crystal & case & functional & remark & electron affinity χ [eV] \\
\hline
bismuth chloride (BiCl$_{3}$) & two-dimensional crystal & DFT (PBE) & - & 4.5 \\
SnCdSSe & sheet & DFT (PBE) & - & 3.7 \\
InSe & sheet & HSE06@PBE & - & 4.3 \\
In$_{2}$GaSe$_{3}$ & two-dimensional crystal & WC & - & 4.0 \\
HfSn2S5Se & sheet, +0.75% biaxial strain in its plane & DFT (r2SCAN) & doubtful & 5.6 \\
ordered GaSe$_{0.5}$S$_{0.5}$ & two-dimensional crystal, +1% biaxial strain in its plane & DFT (r2SCAN) & - & 3.9 \\
ordered Sb$_{2}$Se$_{1.5}$Te$_{1.5}$ & two-dimensional crystal, +4.5% biaxial strain in its plane & HSE06@PBE & doubtful & 4.6 \\
Cu$_{2}$MnBr$_{6}$ & two-dimensional crystal, +0.75% biaxial strain in its plane & DFT (PBE) & - & 5.9 \\
InSbSTe$_{2}$ & two-dimensional crystal & PBE+SOC & doubtful & 5.1 \\
cadmium chloride (CdCl$_{2}$) & two-dimensional crystal & DFT (PBE) & - & 4.2 \\
MoSeTe & two-dimensional crystal, -3% uniaxial strain along a shortest lattice vector & HSE06@PBE & doubtful & 3.1 \\
BTeCl & sheet & DFT (PBE) & - & 3.3 \\
BaSn$_{3}$O$_{4}$ & two-dimensional crystal & DFT (PBE) & doubtful & 3.4 \\
tin diselenide (SnSe$_{2}$) & two-dimensional crystal & DFT (LDA) & - & 5.6 \\
chromium thiophosphate (CrPS$_{4}$) & two-dimensional crystal & rVV10 & - & 5.1 \\
GeBiGaSe$_{4}$ & two-dimensional crystal, on the lattice of GeBiSbSe4 & DFT (PBE) & - & 5.1 \\